| Formula | Symmetry | Functional | Remark | Highest Γ-point phonon frequency [cm-1] |
|---|---|---|---|---|
| MnFeAl4 | P4/mmm | DFT (PBEsol) | without LO-TO splitting | 452 |
| Sr$_2$AgAl | P2$_1$/m | DFT (PBEsol) | without LO-TO splitting | 242 |
| IrCo2Pt | P4/nmm | DFT (PBEsol) | without LO-TO splitting | 236 |
| La$_3$GeS$_2$ | P$\bar{3}$m1 | PET-OMat-S (machine-learned potential) | without LO-TO splitting | 226 |
| MgNd$_2$TiO$_6$ | P2$_1$/c | SevenNet-0+D3(BJ) (machine-learned potential) | without LO-TO splitting | 686 |
| ZnPSeS2 | C2/m | rVV10 | without LO-TO splitting | 523 |
| SrScP | P4/nmm | PET-OMAD-S (machine-learned potential) | without LO-TO splitting | 327 |
| Cr$_2$GaC | R$\bar{3}$m | DFT (PBEsol) | without LO-TO splitting | 713 |
| TiCu$_3$ | P6$_3$/mmc | EAM (force field) | without LO-TO splitting | 290 |
| RhIn$_2$ | Fm$\bar{3}$m | PET-MAD-S 1.6 (machine-learned potential) | without LO-TO splitting | 160 |
| Y$_5$PtSe$_4$ | I4/mmm | PET-OMat-S (machine-learned potential) | without LO-TO splitting | 195 |
| ZrAg$_2$In | Fm$\bar{3}$m | PET-OMAD-S (machine-learned potential) | without LO-TO splitting | 162 |
| Be$_2$HgZnS$_4$ | Cm | MACE-MPA-0 (machine-learned potential) | without LO-TO splitting | 541 |
| InBSb$_2$ | P3m1 | DFT (PBEsol) | without LO-TO splitting | 509 |
| GaAl$_3$BAs$_5$ | R3m | PET-OMAD-S+D3(BJ) (machine-learned potential) | without LO-TO splitting | 636 |
| V2WSi2 | P4/mbm | PET-OMAD-S (machine-learned potential) | without LO-TO splitting | 501 |
| MgGa$_5$ | C2/m | MACE-MPA-0 (machine-learned potential) | without LO-TO splitting | 200 |
| IrCo$_7$ | R$\bar{3}$m | DFT (PBEsol) | without LO-TO splitting | 283 |
| Co$_2$Pt$_3$Ni | P$\bar{3}$m1 | EAM (force field) | without LO-TO splitting | 249 |
| Ti$_4$Ru$_5$Si | P4/mmm | DFT (PBEsol) | without LO-TO splitting | 411 |
| FrZnBi | P$\bar{6}$m2 | PET-MAD-S 1.6 (machine-learned potential) | without LO-TO splitting | 166 |
| MnCr2TeO8 | Cmmm | DFT (PBEsol) | not the ground state; without LO-TO splitting | 671 |
| Fe$_2$CoNi | R3m | DFT (PBEsol) | without LO-TO splitting | 320 |
| Ni$_6$GeTe$_2$ | I4mm | DFT (r2SCAN) | without LO-TO splitting | 278 |